DFT (LDA) run on monoclinic ordered Sn0.625Ge0.375O (Cm) (remark: doubtful: the cell's symmetry or starting geometry may have kept it from a lower structure) finished: mean electron mass = 0.38 electron masses
DFT (PBEsol) run on W2MoO9 (Cmmm) (remark: doubtful: the gap is so narrow that the bands may be inverted) finished: mean electron mass = 0.22 electron masses
DFT (r2SCAN) run on orthorhombic ordered BaZr0.5Ti0.5O3 (Pmm2) finished: mean electron mass = 1.85 electron masses
DFT (PBEsol) run on monoclinic Cs3AlO3 (P21/c), +4.5% [100]/[010] shear strain finished: mean electron mass = 0.41 electron masses
DFT (PBE) run on LiCdP (F-43m), on the lattice of LiZnP finished: mean electron mass = 0.34 electron masses
DFT (LDA) run on tetragonal lead zirconate (P4mm) finished: mean electron mass = 0.32 electron masses
r2SCAN+rVV10 run on tetragonal sodium lanthanum tungstate (I-4), +3% [001] uniaxial strain finished: mean electron mass = 1.77 electron masses
r2SCAN+D3(BJ)-ATM run on HfSnO4 (Pmma), -4.5% biaxial strain in the (100) plane, other dimensions held finished: mean electron mass = 0.69 electron masses
WC run on tetragonal ordered ZnSe0.25Te0.75 (P-4m2) finished: mean electron mass = 0.08 electron masses
r2SCAN+D4 run on InGaS2 (R3m), -2% biaxial strain in the (0001) plane finished: mean electron mass = 0.40 electron masses
DFT (PBEsol) run on orthorhombic MgSiN2 (Pna21), +3.6% shear strain between [001] and [010] finished: mean electron mass = 0.35 electron masses
DFT (r2SCAN) run on cubic BAs (F-43m) finished: mean electron mass = 0.29 electron masses
DFT (PBEsol) run on Mg4CdZnO6 (P-3m1), -1% uniaxial strain along [11-20] finished: mean electron mass = 0.37 electron masses
DFT (PBEsol) run on trigonal ordered Ga0.5Al0.5P0.875As0.125 (P3m1) finished: mean electron mass = 0.31 electron masses
DFT (r2SCAN) run on Sr2F3Cl (R3m) finished: mean electron mass = 0.52 electron masses
DFT (PBE) run on monoclinic ordered In0.5Ga0.5AlO3 (Cm) finished: mean electron mass = 0.28 electron masses